| Compound | Case | Functional | Remark | Result |
|---|---|---|---|---|
| the reaction Ru(Me-amd)2(CO)2* + H* → Ru(Me-amd)(CO)2* + HMe-amd* on Ru(0001) precovered with 10.1 H per nm² | 1.59 nm² cell, HMe-amd: N,N'-dimethylacetamidine, Me-amd: N,N'-dimethylacetamidinate | r2SCAN+rVV10//rev-vdW-DF2 | the same calculation in rev-vdW-DF2 missed its lab check on clean surfaces' barriers; the search may have missed a lower arrangement of the layer; the clean surface's value is doubtful; the barrier may be too low, as DFT didn't follow the whole path; DFT didn't follow the whole path; the clean surface's cell may differ in width | change in transition-state energy from the clean surface, with both energies relative to the gas 0.82 eV |
| lanthanum-doped tetragonal HfO2 (P42/nmc), 6.25% of cation sites, with O vacancies on 1.56% (compensating) plus 3.12% (uncompensated) of O sites | 0 GPa, Hf30La2O61 quasirandom supercell, single configuration | r2SCAN+rVV10 | this method missed its lab check; the tetragonal cell is distorted, and is tetragonal only on average | mean static relative permittivity at constant strain 31.7; lowest principal static κ at fixed strain 25.5; intermediate principal low-frequency dielectric constant at constant strain, ionic plus electronic 30.4; largest principal static dielectric constant at fixed strain 39.2 |
| As substituted for one Mo atom 0.1 Å beneath the Mo/Si-terminated tetragonal MoSi2(110) surface | As shifts off the site during geometry optimization | r2SCAN+rVV10 on rescaled rev-vdW-DF2 geometries | the same calculation in rev-vdW-DF2 missed its lab check on pure metals; metastable, as the impurity lies lower away from the site | substitution energy of As for Mo (As referenced to gas-phase AsH3 minus 3/2 H2, Mo to solid Mo) 0.60 eV; E_seg (vs. equivalent site 4.6 Å deep, negative when this site is preferred) -4.48 eV |
| beta-silicon nitride | Mg_Si-O_i complex, charge -2, atom: Mg with 4 N at 1.94 to 2.02 Å and 1 O at 2.04 Å, part of the defect | r2SCAN ΔSCF | such values missed their lab check, which had only other elements; the frozen core may make Mg's shifts 10 to 20% too large | ΔEB(Mg 2p) relative to Mg_Si (q = -2) 0.25 eV; initial-state contribution to the Mg 2p core-level shift relative to substitutional Mg on the Si site in charge state -2 0.22 eV; core-hole screening contribution to the Mg 2p binding-energy shift with respect to substitutional Mg_Si with charge -2 0.03 eV |
| SnO2 (P42/mnm) with a substitutional phosphorus concentration of 1.1×10²¹ cm⁻³ (4.17% of the tin positions) | neutral dopants in a periodic supercell, undoped r2SCAN lattice parameters, without SOC | LAK on r2SCAN geometries | not checked against measurements | change in energy with doping of the lowest level arising from valence band edge splitting -0.300 eV; spectral weight of the lowest VBM-derived level 10 %; change in energy with doping of the next-to-lowest level arising from valence band edge splitting 0.113 eV; share of the valence-band-edge spectral weight in the second-lowest split level 86 % |
| wurtzite GaN co-doped with Zn (16.7% of cation sites) and Ti (16.7% of cation sites) | 0 GPa, Ga32Zn8Ti8N48 quasirandom supercell, single configuration | HSE | not checked against measurements | piezoelectrically stiffened longitudinal sound velocity along the c axis 7.58 km/s |
| one W atom on a suspended 1H-MoS2 monolayer having a single upper-face S vacancy, with 4% biaxial tensile strain | - | r2SCAN+rVV10 | not checked against measurements | penetration barrier from above, relative to the landing site 2.14 eV; ΔE‡ for upward passage through the sheet, relative to the landing site on the lower face 2.14 eV |
| gallium nitride | B_Ga-N_i complex, charge 0, spin 1/2, about Cs symmetry, nucleus: Ga with 5 N at 1.98 to 2.17 Å, 2.17 Å from the atom with the most spin | PBEsol on HSE06 geometries | - | ⁶⁹Ga quadrupole coupling constant 7.02 MHz; net unpaired spin inside the atomic Voronoi polyhedron 0.000 electrons |
| interstitial O2 in a-InGaZnO with In:Ga:Zn = 5:1:6 | at a site beside a void where it rests at charge 0 as a triplet O2 molecule, with O bonded to In at 2.64 Å, and O bonded to Zn at 2.29 Å, Zn at 2.38 Å | HSE06 (relaxed in HSE06) | a learned potential made the glass; not checked against measurements, and a related check on crystals missed; one site in one model; includes a lasting rearrangement of the glass | (-/2-) CTL below the CBM 0.80 eV |
| a shorted capacitor of wurtzite Al0.67Sc0.33N (0001) between B-ended ZrB2(0001) electrodes | 8 cation planes thick, ordered alloy with zigzag chains of the rarer cation, AlB2-type ZrB2 strained to fit the film, abrupt single-domain model | PBEsol with a finer k-mesh on r2SCAN+rVV10 geometries | the same calculation in r2SCAN+rVV10 missed its lab check; includes any change in the interface's bonding | switching-induced shift of the electron injection barrier (P away from minus toward the electrode) -0.94 eV |
| interstitial O at the Σ11 (113)[1-10] symmetric tilt grain boundary in fluorite CoSi2 | solute coverage of 1.07 nm⁻² | LAK + Landauer transport | the same calculation in r2SCAN missed its lab check on pure metals' clean boundaries; may not be converged | solute-induced increase in specific grain boundary resistance 0.18 fΩ m²; resistance-area product 2.24 fΩ m²; mean electron reflection probability 64.0 %; Landauer G/A 0.2857 ×10¹⁵ S/m² |
| amorphous Ta2O5 with 4.7 OH per nm² | reaction O-H* + RuCp2 → O-Ru(C5H5)* + CpH (RuCp2 = bis(cyclopentadienyl)ruthenium), 1.27 nm² cell, gas at 10 Pa | transition-state theory on ωB97M-V//r2SCAN+rVV10 | r2SCAN+rVV10 missed its lab check on sticking probabilities; one patch of a glass that a learned potential made; the slab has a lower form | log10 of the net turnover frequency in s⁻¹ at 150 °C, neglecting competing reactions -11.1; log10 of the net turnover frequency in s⁻¹ at 250 °C, neglecting competing reactions -7.7; log10 of the net turnover frequency in s⁻¹ at 350 °C, neglecting competing reactions -5.8; log10 of the net turnover frequency in s⁻¹ at 450 °C, neglecting competing reactions -4.5 |
| a 5-atom Ru cluster on Pt(111) | lowest form found, unreacted with the surface | r2SCAN+rVV10 | this method missed its lab check; the program warned about an electronic state | energy per atom relative to the bulk metal 1.34 eV; Eb = (E_slab + n E_atom − E_cluster/slab)/n 5.33 eV; E_3 + E_2 − EN (adsorbed clusters, N the total number of atoms) 1.31 eV |
| the reaction Mo(cyclo[CCHCHCHCH])(CH2CHCH2)(CO)2* → Mo(CH2CHCH2)(CO)2* + cyclo[CCHCHCHCH]* on Mo(111) | - | rev-vdW-DF2 | the saddle has no imaginary mode on a rigid slab; the barrier may be far too high, as the path may not begin at the reactant's lowest pose | Mo-C bond length in the transition state (breaking bond) 2.54 Å; net Bader charge of the adsorbate at the transition state -2.73 e; zero-point energy contribution to the forward activation barrier -0.02 eV |
| amorphous Al2O3 with a surface OH density of 7.2 nm⁻² | C atom (bonded to 3 H and Ga; one of 3 alike) of intact adsorbed GaMe3, adsorbate coverage of 0.90 per nm² | HSE06 ΔSCF on r2SCAN+rVV10 geometries | its lab check passed, but had no case like this; one small patch, and a learned potential made the glass; the surface is metastable, as it has a lower form; a bond of the surface opens | C 1s core-electron binding energy (CEBE) from the adsorbate-free substrate's vacuum level on a scale anchored to one measured line 288.18 eV |
| the gas-phase reaction ScCl3(CO) → ScCl3 + CO | - | r2SCAN-D4//PBE0-D3(BJ) | not checked against measurements | BDE_298 68.5 kJ/mol |